GGA-PBEsol run on hexagonal Ir3Ti [P63/mmc] finished: DOS within ~0.2 eV of EF = 0.867 states/eV per atom, polycrystalline shear modulus in the Voigt-Reuss-Hill approximation = 173.8 GPa, isotropic Young's modulus in the Voigt–Reuss–Hill (VRH) scheme = 441.5 GPa, second-order elastic constant C11 = 574.7 GPa, second-order elastic constant C12 = 189.0 GPa, second-order elastic constant C13 = 186.1 GPa